Simulation summary

Calculations on hexagonal PtTe [P6₃/mmc] with r2SCAN yield a formation energy of -0.19 eV per atom.

Calculations on tetragonal Ni₂KS₂ [I4/mmm] with vdW-DF-cx yield a formation energy of -0.71 eV per atom.

Calculations on orthorhombic Ti₂P [Pnma] with HSE06 (remark: doubtful: it includes the strain energy of another functional's geometry) yield a formation energy of -1.19 eV per atom.

Calculations on Hf2FeIr3 [Cmmm] with PET-OMat-S (machine-learned potential) yield a formation energy of -0.72 eV per atom.

With GAM, we obtain for CH2As4 [P1] (remark: doubtful: it includes the strain energy of another functional's geometry) a formation energy of 0.30 eV per atom.

With optPBE-vdW, we obtain for LaBiO2Te [P21/m] a formation energy of -2.07 eV per atom.

With rVV10, we obtain for monoclinic C₆H₆S₆ [P2₁/c] a formation energy of 0.02 eV per atom.

Calculations on orthorhombic Au₇PtHf [Imm2] with HSE06 yield a formation energy of -0.21 eV per atom.

Calculations on tetragonal NbZrBa₂O₆ [P4/mmm] with PBEsol yield a formation energy of -3.20 eV per atom.

Calculations on tetragonal PbGaRh₂Y [P4/nmm] with MACE-MPA-0 (machine-learned potential) yield a formation energy of -0.53 eV per atom.

With PBEsol, we obtain for tetragonal CaCu₂GeSe₄ [I-42m] a formation energy of -0.60 eV per atom.

Calculations on MnAl2HfO6 [R3] with HSE06 (remark: not the ground state) yield a formation energy of -2.97 eV per atom.

With PET-OMat-S (machine-learned potential), we obtain for Li4LuSc3Te8 [C2/m] a formation energy of -1.18 eV per atom.

With SOGGA, we obtain for tetragonal ZnSnPb₂Te₄ [P4/mmm] a formation energy of -0.21 eV per atom.

With PBEsol, we obtain for cubic IrLiCs₂O₆ [Fm-3m] a formation energy of -1.09 eV per atom.

Calculations on trigonal PtLaSbO₆ [P312] with TM yield a formation energy of -1.90 eV per atom.

Calculations on Cd7S3Te4 [R3m] with r2SCAN yield a formation energy of -0.61 eV per atom.

With MACE-MPA-0 (machine-learned potential), we obtain for monoclinic HgMg₄S₄Te [Cm] a formation energy of -1.08 eV per atom.

Calculations on scheelite NbLuO₄ [I4₁/a] with r2SCAN+D3(BJ) yield a formation energy of -3.45 eV per atom.

Calculations on tetragonal In₄RhLa₂Si₂ [I4/mmm] with HSE06 yield a formation energy of -0.61 eV per atom.

With PET-OMat-S (machine-learned potential), we obtain for hexagonal GaAgLa [P6₃/mmc] a formation energy of -0.48 eV per atom.

Calculations on trigonal W₂NbS₄Se₂ [P-3m1] with HSE06 (remark: doubtful: it includes the strain energy of another functional's geometry) yield a formation energy of -0.62 eV per atom.

With AM05, we obtain for Ge2Si [I4/mcm] (remark: doubtful: it includes the strain energy of another functional's geometry) a formation energy of 0.31 eV per atom.

With optB88-vdW, we obtain for tetragonal Co₅Al₄ [I4/mmm] (remark: doubtful: it includes the strain energy of another functional's geometry) a formation energy of -0.30 eV per atom.

Calculations on monoclinic ordered GaTe₀.₂₅S₀.₇₅ [C2/m] (ordered P1 structure with 44% unlike-atom pairs) with rev-vdW-DF2 yield a formation energy of -0.61 eV per atom.

With RPA@r2SCAN, we obtain for cubic HgPtVLi [F-43m] a formation energy of -0.20 eV per atom.

Calculations on monoclinic HfSbS₄ [C2/m] with rev-vdW-DF2 yield a formation energy of -0.97 eV per atom.

Calculations on trigonal GeSi₂ [P-3m1] with LAK (remark: doubtful: it includes the strain energy of another functional's geometry) yield a formation energy of 0.05 eV per atom.

With optB86b-vdW, we obtain for TaRu7 [Fm-3m] (remark: doubtful: it includes the strain energy of another functional's geometry) a formation energy of -0.03 eV per atom.

Calculations on rhombohedral CuPtBa₂ [R3m] with PET-OMAD-S (machine-learned potential) yield a formation energy of -0.37 eV per atom.

With LDA, we obtain for Na3BiAs6Se12 [P-3] (remark: doubtful: it includes the strain energy of another functional's geometry) a formation energy of -0.28 eV per atom.

With vdW-DF2, we obtain for WVSi4C6 [P3m1] (remark: doubtful: it includes the strain energy of another functional's geometry) a formation energy of 0.01 eV per atom.